First-principles data

BS<sub>2</sub>F<sub>3</sub> (C2/c)
functional: r2SCAN+rVV10
electron mass (at 16° from c): 1.5 m_e
electron mass (along b): 2.6 m_e
electron mass (at 16° from the normal to the bc plane): 3.8 m_e

BaZn<sub>3</sub>ScGaO<sub>7</sub> (P6<sub>3</sub>mc)
functional: DFT (r2SCAN)
electron mass (in the ab plane): 0.35 m_e
electron mass (along c): 0.36 m_e